Compound	System	Method	Remark	Result
(10-10) surface of fluorinated wurtzite-type ZnO, 11.9 F atoms/nm²	ligand transfer F* + SiCl2(CH3)2 → Cl* + SiFCl(CH3)2, which hands Cl to a top Zn atom (originally bonded to 4 F and 1 O), 1.34 nm² supercell	RPBE//r²SCAN+rVV10	not checked against measurements; the surface is metastable, as it has a lower form	E(most strongly bound state found) − E(separated reactants) -0.44 eV; energy of the separated products relative to the most strongly bound state found -0.38 eV
GaF3(01-12) at its fivefold site	ligand transfer F* + SiCl(CH3)3 → Cl* + SiF(CH3)3, which hands Cl to a top Ga atom (originally bonded to 5 F), 2.01 nm² cell	r²SCAN+rVV10	not checked against measurements	E(most strongly bound state found) − E(separated reactants) -2.20 eV
amorphous Al2O3 with 7.2×10¹⁴ F atoms/cm²	ligand transfer F* + Zn(C2H5)2 → C2H5* + ZnF(C2H5), which hands C2H5 to a top Al atom (originally bonded to 2 O and 2 F), 1.11 nm² supercell	ωB97M-V//r²SCAN+rVV10	not checked against measurements; one patch of a glass that a learned potential made; the surface is metastable, as it has a lower form	E(most strongly bound state found) − E(separated reactants) -1.39 eV; energy of the separated products relative to the most strongly bound state found 2.00 eV
amorphous HfO2 with 6.7×10¹⁴ F atoms/cm²	ligand transfer F* + Hhfac → hfac* + HF, which hands hfac to a top Hf atom (originally bonded to 5 F and 1 O), 1.19 nm² supercell	r²SCAN+rVV10	not checked against measurements; one patch of a glass that a learned potential made; the surface is metastable, as it has a lower form	E(most strongly bound state found) − E(separated reactants) -1.66 eV; energy of the separated products relative to the most strongly bound state found 1.21 eV